First-principles data

At the HSE level, Fe3Al2Si4 (space group Cmcm, orthorhombic) (structure optimized with r2SCAN, axes chosen so that b > c > a) shows a specific Sharvin conductance, (111) plane of 0.491 ×10¹⁵ S/m².
According to r²SCAN, La2Ni2Zn (space group Immm) (r2SCAN structure, axes a < b < c) has a specific Sharvin conductance, (111) plane of 0.504 ×10¹⁵ S/m².